Crystal	Symmetry	System	Method	Result
monoclinic In₄Ga₃AlN₈	Pm	-	DFT (LDA)	calculated band gap 0.4 eV
β-Ge₃N₄	-	-0.5% equibiaxial strain in (0001)	SevenNet-0 (machine-learned potential)	E_strained − E_unstrained 0.668 meV atom⁻¹; half-trace of the in-plane stress tensor (compression negative) -1.698 GPa